Computed values

At the RPBE//r2SCAN+rVV10 level, the etch step (*Si)Si(OH)3 + H2O2(g) → *Si(OH) + Si(OH)4(g) (H2O2 breaking the last Si-Si back bond; once the site has reacted with 2 H2O) on Si(110), with one H on each top Si atom (1.25 nm² cell) (remark: r2SCAN+rVV10 missed its lab check on barriers; a lower path may exist; may include the relief of strain in an etched pit) shows a transition-state energy relative to the adsorbed products of 8.22 eV. At the DFT-r2SCAN level, near-interface Zn_Hf in an a-HfO2/a-InGaZnO4 stack (a-HfO2 side of interface 2, 1.3 Å in, bonded to 6 O, EF = E_VBM of amorphous InGaZnO4, against elemental hcp Zn and hcp Hf) (remark: one site in one model; not checked against measurements) shows an E^f (q = -1) of 10.29 eV and an E^f (q = -2) of 11.36 eV. According to ωB97M-V//ωB97X-D3(BJ), the gas-phase ion-pair formation e⁻ + ScEt3 → ScEt2⁺ (rearranged) + C2H5⁻ + e⁻ (remark: not checked against measurements) has a reaction threshold energy from thermochemistry at 0 K of 8.41 eV. According to HSE06 ΔSCF on r2SCAN+rVV10 geometries, a surface Hf atom (bonded to 6 O; 1.7 Å below the adsorbate-free surface's top heavy atom) beside the adsorbed product of the step O-H* + O-Hf(NEtMe)3* → (O)2Hf(NEtMe)2* + HNEtMe (earlier: Hf(NEtMe)4 binds at O-H and loses NEtMe as HNEtMe) on amorphous HfO2 bearing 6.7 OH groups per square nanometer (adsorbate coverage of 0.84 per nm²) (remark: its lab check passed, but had no case like this; one small patch, and a learned potential made the glass; its calibration, in a metal, may not carry over; the product may have lower forms; less sure for a transition metal in a compound) has a Hf 4f7/2 binding energy (referenced to the vacuum level of the adsorbate-free surface, calibrated to one measured line) of 20.47 eV. According to LDA on r2SCAN+rVV10 geometries, an unsupported 6-cation-layer (100) slab cleaved from ferroelectric o-HfO2 (Pca21) (polar axis c, 1×2 cell, bare, 1 Ce for Hf per 51 Å² cell, dopants in the outermost cation layer) (remark: the same calculation in r2SCAN+rVV10 missed its lab check; includes a lasting rearrangement of the host) has an E(Ce at site) − E(Ce at mid-film), negative if favorable of -1.068 eV per Ce. According to LC-ωPBE, the Si dangling bond with one Ge, one O and one Si neighbour near the interface of HfO2/SiO2 on (001)-oriented Si0.5Ge0.5 strained to Si (0.7 Å into the Si0.5Ge0.5 from interface 1, the upper (001) face of Si0.5Ge0.5 against SiO2, total charge 0, reaction: among the atoms of Si• + H2S, a step that breaks Ge-Si, Hf-S and S-H and forms Si-H and Si-S) (remark: one path at one site in one model; a more direct path may be much lower; not checked against measurements) has an ETS − EIS of 2.04 eV and an energy of the transition state relative to the final state of 1.68 eV. At the TASK level, In_P near the pseudomorphic In0.5Ga0.5As/InP(001) heterointerface (8.1 Å inside the InP layer from interface no. 1, 4-fold In coordination) (remark: one site in one model; one charge is only metastable; not converged with the cell's size; the same calculation in HSE06 missed its lab check) shows an E(+2/+1) − EV, with EV of In0.5Ga0.5As of -0.45 eV. At the PBE0-D3(BJ) on r2SCAN+rVV10 geometries level, the reaction Si-O + H2S → Si-SH + H-O of one molecule with one Si-O bond in low-k organosilicate glass (SiCOH) with a 1:1 CH3:Si ratio (Si22C22O33H66 supercell) (attack at the Si of one SiO3C1 unit, 1.63 Å bond picked for low saddle-point energy, leaving O shared by 2 Si with a bridging angle of 132°) (remark: the glass is a bond-switching model) shows a calculated gamma-point energy gap of the simulation cell before exposure to the molecule of 7.60 eV, a calculated HOMO–LUMO gap of the reactant-complex cell at Γ of 6.68 eV, a calculated Eg(Γ) at the transition state of 6.40 eV and a calculated Γ-point band gap of the product supercell of 6.86 eV. According to DFT-PBEsol, a 3-atom Co cluster on bare cubic TaN(100), distorted (lowest form found, unreacted with the surface) (remark: the same calculation in r2SCAN+rVV10 missed its lab check; the intact adatom is only metastable; a soft, vacancy-free slab, unlike the real crystal) has a binding energy per atom relative to isolated adatoms (positive = bound) of 0.52 eV and an adatom detachment energy (one atom, final state an isolated adatom) of 0.72 eV. According to DFT-HSE06, an O atom (bonded to 1 Si at 1.64 Å and 2 In at 2.13 to 2.34 Å; 2.8 Å from the defect's centre; 0.1 Å into the amorphous SiO2 from the interface) at an O vacancy with added NH (charge 0; 1.6 Å into the amorphous InGaZnO4 from the interface) in a stack of amorphous SiO2 on an amorphous InGaZnO4 substrate (remark: one small model of the interface) has a ground-state IAO charge of O of -0.90 e. According to harmonic transition-state theory on r2SCAN+rVV10//rev-vdW-DF2, the reaction Rh(acac)(cod)* → Rh(cyclo[CH2CH2CHCHCH2CHCHCH])(acac)* + H* on Rh(111) precovered with 11.4 Al per nm² (1.57 nm² cell, acac: acetylacetonate, cod: 1,5-cyclooctadiene) (remark: the same calculation in rev-vdW-DF2 missed its lab check on clean surfaces' barriers; a bond is so stretched that an adsorbate may be little more than its pieces; the layer has a lower arrangement that the search missed; the search may have missed a lower arrangement of the layer; the slab's lower magnetic state isn't used; may be too fast, as any rise to the separated fragments isn't counted) has a log₁₀ of the forward rate constant kf (s⁻¹) at 200 °C of 0.0, a log₁₀ of the forward rate constant kf (s⁻¹) at 300 °C of 2.2 and a log₁₀ of the forward rate constant kf (s⁻¹) at 400 °C of 3.8. According to rev-vdW-DF2//r2SCAN+rVV10, the etch step (*O)3SiF + HF(g) + NH3(g) → (*O)2SiF2 + *OH + NH3(g) (HF breaking the Si-O back bond, with NH3 as the proton's relay) on α-quartz SiO2(10-10) with 7.6 vicinal silanols per nm² (1.31 nm² supercell) (remark: r2SCAN+rVV10 missed its lab check on barriers; a higher saddle may lie on the way; the reference surface relaxed to a lower form) has an energy of the transition state with respect to the infinitely separated reactants of -0.16 eV and a backward barrier from a reaction intermediate of 0.09 eV. At the rev-vdW-DF2 level, the band of the symmetric C-H stretch of CH2 bonded to two C (one mode per cell) at the reacting site after the step N-H* + Si(nPr)(OMe)3 → N-Si(nPr)(OMe)2* + MeOH on β-Si3N4(0001) (NH2: 6.0 nm⁻², NH: 6.0 nm⁻²) (1.5 nm² supercell) (remark: the product may have lower forms) shows a bond length averaged over the stretching bonds of 1.105 Å. At the TASK level, an O vacancy with added 2 H near the interface of Al2O3 on Ga-terminated GaAs(001) (0.1 Å into the amorphous Al2O3 from interface 1, the upper cation-terminated (001) face of GaAs against Al2O3) (remark: one site in one model; includes a wider rearrangement of the stack; the same calculation in HSE06 missed its lab check) shows an E(+2/0) − EV, with EV of GaAs of 0.62 eV and an E(0/-2) − EV, with EV of GaAs of 1.28 eV. According to DFT-HSE06, F substituting for O in zircon-type hafnium silicate (total spin moment of 0 μB in the +1 charge state and 1 μB in the 0 charge state) (remark: one charge is never the lowest (negative U); from an extrapolated curve; such values missed their lab check) has a lattice relaxation energy in charge state 0, starting from the relaxed structure of charge state +1 of 2.46 eV. According to RPBE on r2SCAN geometries, vacancy-mediated migration of Hf in VN (vanadium nitride) (P-6m2, No. 187) (occupying the V lattice site, associated with a missing V atom) (remark: not checked against measurements; a structure wasn't relaxed in its final electronic state) has a solute–vacancy binding enthalpy at 0 K (positive when the pair is bound) of 0.81 eV. According to PBEsol on HSE06 geometries, an interstitial Ir atom in α-alumina (charge 0, spin 1/2, about C1 symmetry, nucleus: Al with 6 O at 1.85 to 1.97 Å, 4.11 Å from the atom with the most spin) (remark: this charge is never the stable one; the isotropic part lacks core polarization) has an isotropic ²⁷Al HFCC of 24.0 MHz and a ²⁷Al dipolar hyperfine coupling b (A∥ = a_iso + 2b) of 1.68 MHz. At the r2SCAN+rVV10//rev-vdW-DF2 level, Al(CH3CH(CH2)CH3)3 adsorbed on Al-terminated θ-CuAl2(001) precovered with 2.7 (Cp) per nm² (1.83 nm² cell) (remark: the same calculation in rev-vdW-DF2 missed its lab check on clean surfaces) shows an energy of adsorption (negative = exothermic) of -1.34 eV. At the optB86b-vdW level, a bilayer of GaSe-type GaInS2 (S-Ga-In-S from the bottom) on GaSe-type GaInS2 (S-In-Ga-S from the bottom) sliding from AbbA BccB to AbbA CaaC stacking (sites lettered from the bottom, anions in capitals) (remark: not checked against measurements; this method probably binds layers somewhat too strongly) shows an interlayer E_bind of 18.99 meV/Å^2, a sliding activation barrier Ea of 17.39 meV per unit cell and an activation energy per unit area for layer sliding of 1.448 meV/Å^2. At the r2SCAN with HSE06 band edges level, Er on Ga's site in Ga3AlP4 (P-43m) (an ordered alloy, with the pure elements as reservoirs) (remark: the guest's 4f shell is frozen; not checked against measurements) shows a defect formation enthalpy with the Fermi energy at midgap of -0.28 eV and a ground-state defect charge for EF − EV = Eg/2 of 0.00 e. According to HSE06 ΔSCF, an N atom (bonded to 4 Ga at 1.94 to 1.96 Å; 3.2 Å from the defect's centre; 6.1 Å into the GaN from the interface at the N face (000-1) of GaN) at an N vacancy (charge 0; spin moment 1 μB; 6.2 Å into the GaN from the interface at the N face (000-1) of GaN) in a stack of Al0.25Ga0.75N grown pseudomorphically on GaN(0001) (remark: atoms' shifts narrowly missed their lab check; one small model of the interface; the alloy is an ordered stand-in; the mean of any spin-split line) has a N 1s binding energy shift with respect to the same atom without the defect of -0.14 eV. At the r2SCAN+rVV10 level, polar orthorhombic ZrO2 (space group 29) with cation-site Sr at 6.25% and compensating O vacancies on 3.12% of the O sublattice (0% biaxially strained (111) film, disorder represented by a single Zr30Sr2O62 SQS, concerted polarization flip via Pbcm as the oxygens pass between cations from one side of their plane to the other) (remark: not checked against measurements) shows an energy barrier to polarisation reversal, ΔEb of 120.0 meV per formula unit, an energy offset of the reversed-polarization state from the starting state, without dopant migration of 0.0 meV per formula unit, a Ps = ΔP/2 along the c axis of 62.3 μC/cm2 and a spontaneous polarization Ps perpendicular to the film plane of 36.1 μC/cm2. According to PBEsol ΔSCF on r2SCAN geometries, an interstitial Be atom paired with Mg substituting for Ga in wurtzite gallium nitride (charge +1, atom: Be with 3 N at 1.66 to 1.71 Å, 1 Mg at 2.26 Å and 4 Ga at 2.26 to 2.60 Å, part of the defect) (remark: such values missed their lab check, which had only other elements) has a ΔEB(Be 1s) relative to Be_Ga (q = -1) of 2.06 eV. At the RPBE ΔSCF on r2SCAN+rVV10 geometries level, an I atom (no bond to the surface; accepting 3 H bonds from N; one of 2 alike) of reacted SiH2I2 (split into SiH2 (on N) and 2 × I (with no bond to the surface)) on TiN(111) with a full NH adlayer extending the nitrogen sublattice (adsorbate coverage of 1.08 per nm²) (remark: not checked against measurements; an idealized termination; other products may be lower; a charge-transfer final state, so the main line may lie higher) shows an I 3d5/2 binding energy shift relative to I bonded to Si in gas-phase SiH2I2 (work function of the adsorbate-free surface added) of -6.37 eV. According to LAK on r2SCAN geometries, an O atom (neighbours Ga at 1.85 Å (which has 4 O), Ga at 1.90 Å (3 O), In at 2.14 Å (6 O); 2.48 Å from the defect) at an O vacancy with one H 2.3 Å away (charge 0; as H on metal; the missing O was bonded to 1 In and 2 Ga; the metals nearest to the vacant site are Ga at 1.7 Å, Ga at 2.0 Å, In at 2.2 Å, Zn at 3.1 Å and Ga at 3.2 Å) in amorphous In-Ga-Zn oxide (In:Ga:Zn = 1:4:1) (remark: not checked against measurements; a learned potential made the glass; this form is never the stable one in HSE06) has an isotropic component of the ¹⁷O hyperfine tensor of -33.1 MHz, an oxygen-17 principal hyperfine parameter A of smallest magnitude of -25.2 MHz, a principal ¹⁷O HFCC (middle in magnitude) of -25.3 MHz and a largest-magnitude ¹⁷O A-tensor principal component of -48.9 MHz. At the HSE06 on r2SCAN geometries level, a Ga atom (bonded to 4 O; 3.11 Å from the defect) at an O vacancy holding one H (charge -1; as H on metal; the missing O was bonded to 3 In; nearest metals In at 2.1 Å, In at 2.6 Å, In at 2.6 Å, Ga at 2.6 Å and Ga at 3.1 Å) in amorphous In-Ga-Zn oxide (In:Ga:Zn = 2:1:3) (remark: such values missed their lab check; a learned potential made the glass; the structure isn't a minimum in HSE06; it may ionize in a larger cell; metals trap two of the electrons, and in HSE06 such forms are almost never as stable as charge +1; the sign means little, as η is near 1) shows a C_Q(⁷¹Ga) of 20.6 MHz. At the PW6B95-D3(BJ)//ωB97X-D3(BJ) level, the reactant complex of the gas-phase insertion WH2Cp2 + SiHCl → WH(SiH2Cl)Cp2 (singlet) (remark: not checked against measurements) shows a H − H(separated reactants) at 298 K of -95.1 kJ/mol. At the DFT-r2SCAN level, Ge on Hf's site in HfZrO4 (Pc) (net spin 0 μB at charge 0 and 1 μB at charge -1) (remark: one charge is never the lowest (negative U); one vibration describes it poorly; from an extrapolated curve; such barriers missed their lab check, and real ones can be far lower) shows a ΔEb for electron capture, q = 0 (classical, from potential energy curves along the configuration coordinate) of 0.08 eV and a Marcus barrier height for electron trapping at the defect with charge 0 of 0.04 eV. At the RPBE on r2SCAN geometries level, Cr hopping between interstitial positions in Ti5Si3 (pentatitanium trisilicide) (P63/mcm, No. 193) shows a Cr magnetic moment in the lowest-energy configuration of 1.62 μB. At the r2SCAN-D4/SMD//B3LYP-D4 level, the breaking of the Si-Ge bond in a cluster model of SiGe, SiH2(GeH3)-GeH3, on reaction with NH2O⁻ in the aqueous phase (3 additional explicit water molecules, 1 M etchant, associative mechanism) (remark: this method missed its lab check; the change with temperature is unreliable; ωB97M-V's barriers for Ge and SiGe are far above those from measured etch rates) shows a log10 of the pseudo-first-order Eyring rate constant per bond in s⁻¹ at 80 °C and 1 mol/L etchant of 6.3. According to PBEsol on HSE06 geometries, Zn substituting for Al paired with Y substituting for Al in wurtzite aluminum nitride (charge +1, spin 1, about C1 symmetry, nucleus: Al with 4 N at 1.87 to 1.91 Å, 4.61 Å from the atom with the most spin) has a ²⁷Al quadrupolar coupling constant of 4.17 MHz and an integrated spin magnetization in the atom's Voronoi volume of 0.000 electrons. At the RPBE level, a single Co adatom at a close-packed step of Pd(100) (remark: the same calculation in r2SCAN+rVV10 missed its lab check on metal adatoms; the slab's magnetism may be an artefact) shows an adatom binding energy at the foot of the step, relative to the free atom (negative if bound) of -3.839 eV.